amorphous SiO2 with 4.1 OH/nm², band of the bend of OH bonded to Si (mixed with the Si-O stretch of OH bonded to Si; motion of the slab's own bonds; one mode per cell) at the reacting site before the step O-H* + SiMe3(OEt) → O-SiMe3* + EtOH, A_cell = 1.5 nm²
functional: DFT-PBEsol
remark: such values missed their lab check in r2SCAN+rVV10; one small patch, and a learned potential made the glass; less sure, as it couples to atoms that were held
ν̃_harm: 852 cm⁻¹

otherwise H-covered Si(001)-2×1, band of the Si-Si stretch of SiH3 bonded to Si (mixed with the motion of the slab's own bonds; 2 modes per cell) at the reacting site after the step Si2H6(g) → SiH3* + SiH3* (at the two atoms of one dimer (bare Si and bare Si)), 2.4 nm² cell
functional: rev-vdW-DF2
remark: the product may have lower forms
intensity-weighted harmonic frequency ΣI_iω_i/ΣI_i: 449 cm⁻¹